formula & case & theory & remark & Y segregation energy relative to the slab centre (negative if favourable) [eV per Y] \\
\hline
free-standing (111) slab of polar orthorhombic (Pca21) HfO₂ with 6 cation layers & polar axis c, 1×2 cell, with 2 × (OH⁻ added on the positive face and H⁺ added on the negative face), doped with 2 Y for Hf and 1 O vacancy per 90 Å² cell, dopants in the outermost cation layer at the polarization's positive face & PBEsol on r2SCAN+rVV10 geometries & the same calculation in r2SCAN+rVV10 missed its lab check & -1.607 \\